With r2SCAN+rVV10, we obtain for an N atom (in NH2; bonded to 2 H, and to 2 In of the surface) of the adsorbed product of the step OH* + NH3 → NH2* + H2O on bixbyite (Ia-3) In2O3 with a hydroxylated (111) face carrying bridging OH at an areal density of 3.4 nm⁻² (θ = 0.56 nm⁻²) (remark: the product may have lower forms) a bond length N-H of 1.02 Å, a shortest bond length N-In (to the surface) of 2.29 Å, a longest bond length N-In (to the surface) of 2.31 Å and a height above the adsorbate-free surface's top heavy atom of 0.2 Å.

Calculations on the etch step (*Si)(*SiH)2SiBr + H2O(g) → (*Si)(*SiH)SiBr(OH) + *SiH2 (H2O breaking the Si-Si chain bond) on Si(110) with a monolayer of H (one on each outermost Si atom) (simulation box with 1.25 nm² in-plane area) with HSE06-D3(BJ)//r2SCAN+rVV10 with a CCSD(T) cluster correction (remark: not checked against measurements) yield an adsorption energy before reaction (negative if bound) of -0.16 eV and a reaction energy (from the separated reactants to the product) of 0.71 eV.

Calculations on the band of the antisymmetric deformation of CH3 bonded to N (mixed with the antisymmetric deformation of CH3 bonded to Si; the 2nd highest in wavenumber of 3 such; 2 modes per cell) at the reacting site after the step SiMe3(NMe2) → SiMe3* + NMe2* on Ru(0001)-(2×2)-O (hcp hollow, 1/4 ML) (computational cell 1.0 nm² in area) with rev-vdW-DF2 (remark: such values missed their lab check in r2SCAN+rVV10; the product may have lower forms) yield a harmonic wavenumber (intensity-weighted mean) of 1423 cm-1.

With r2SCAN, we obtain for an O atom (bonded to 1 In, 2 Ga and 1 Zn; 2.90 Å from the defect) at interstitial H (charge -1; as H on metal; nearest metals Ga at 1.5 Å, Ga at 2.6 Å, Ga at 2.8 Å, Ga at 3.4 Å and Zn at 3.4 Å) in amorphous In-Ga-Zn oxide (In:Ga:Zn = 1:2:1) (remark: such values missed their lab check; a learned potential made the glass; usually not the lowest form at this charge; includes a lasting rearrangement of the glass) a quadrupole coupling C_Q of ¹⁷O of 2.93 MHz and a field-gradient asymmetry η of 0.61.